Simulation summary

compound & symmetry & case & functional & remark & result \\
\hline
monoclinic Ti2TaHfSe8 & Cm & two-dimensional (2D) nanosheet, 2 layers & LDA & - & work function Φ 5.38 eV \\
orthorhombic SnZrSSe3 & Pmn21 & two-dimensional (2D) nanosheet, 1 layer & TASK & - & electron affinity (EA) 5.84 eV \\
Ni2PdFe2Mn & - & (110)-oriented slab, about 7 Å thick (on the ordered crystal's own axes), with V for the outermost Mn & r²SCAN & - & computed bandgap energy 0.00 eV \\
tetragonal Tl2BeGeTe4 & I-42m & - & HSE & - & average volume per atom 30.4 A^3/atom \\
cubic Al12Ni & Im-3 & (001) surface, 3.7 Å film & HSE & - & computed bandgap energy 0.00 eV \\
Mg3WN4 & C2/m & - & HSE & - & volumetric mass density 5.385 g/cm^3; mean nearest-neighbor separation 1.955 Å; cell length a 8.915 Å; unit-cell parameter b 7.122 Å; cell parameter along the c axis 6.077 Å; conventional unit cell angle β 89.97 degrees \\
orthorhombic Al2Ni & Immm & (100) surface, 6.2 Å film & MEAM (force field) & - & surface energy σ 1.56 J/m² \\
tetragonal ThOPo & P4/nmm & As_Po center, 1 in 8 & HSE & doubtful: it includes the strain energy of another functional's geometry & substitution energy E_sub 1.59 eV \\